crystal  system  theory  remark  shortest distance from the molecule's In to an inhibitor's C [Å]  height of the precursor's In above the undisturbed layer's top heavy atom [Å]  net Bader charge of the adsorbed molecule [e]
amorphous HfO2 with 6.7 OH per nm²  trimethylindium adsorbed on a full inhibitor layer of aniline (bound by aniline + OH* → C6H6N* + H2O; 4.2 per nm²), 1.19 nm² cell  r2SCAN+rVV10  one patch of a glass that a learned potential made  2.92  -0.2  -0.04
bare (100) face of TiN  trimethylindium adsorbed on a full inhibitor layer of aniline (bound by aniline → C6H6N* + ½ H2; 4.5 per nm²), 1.78 nm² cell  r2SCAN+rVV10  -  2.91  2.4  -0.03